Computed values

gaseous Cd(OtBu)2 by PBE0-D3(BJ) => Cd-O internuclear separation (center-ligand) 1.966 Å, IAO atomic charge at the Cd center 1.36 e, net Bader charge on the Cd center 1.16 e